| compound | space group | functional | remark | mean electron effective mass [electron masses] |
|---|---|---|---|---|
| Zn$_4$PbSe$_2$Te$_3$ | R3m, rhombohedral | rev-vdW-DF2 | doubtful | 0.70 |
| Na$_2$KSbO$_4$ | I$\bar{4}$2m, tetragonal | r2SCAN+D3(BJ) | - | 0.47 |
| SrBa$_5$Te$_2$Se$_4$ | C2/m, monoclinic | r2SCAN | doubtful | 0.40 |
| Sc4GaN5 | Immm | r2SCAN | - | 0.32 |
| NbTaCa$_4$N$_6$ | C2, monoclinic | r2SCAN | - | 0.38 |
| BaLiN | I4mm | r2SCAN | - | 0.28 |
| CdPb$_4$S$_3$Se$_2$ | R3m, rhombohedral | HSE03+SOC | - | 0.29 |
| Ge2SO3 | Cm | BEEF-vdW | - | 0.36 |
| Li$_4$KCsAsP | Pmm2, orthorhombic | LDA | - | 0.27 |
| ScGaAl2N4 | Cmmm | PBEsol | - | 0.52 |
| LuLiSeTe | P3m1, trigonal | r2SCAN+rVV10 | doubtful | 0.74 |
| CaZnGa4O8 | F-43m | WC | - | 0.24 |